Computed values

With GAM, we obtain for a neutral Rb-on-K antisite in RbKMgH4 (I4mm) (63-atom cell, from the pure elements) a ΔEf of 0.1 eV.